HfSSe, neutral selenium-site vacancy in a sheet, 36-atom cell / HSE06 hybrid DFT (remark: doubtful: the step to a band edge, which was taken from another method's bands, may not hold here) / electron affinity 4.68 eV
GeSi2N4 (P21/m) / HSE06 hybrid DFT / computed lowest direct band-gap energy E_dir 5.417 eV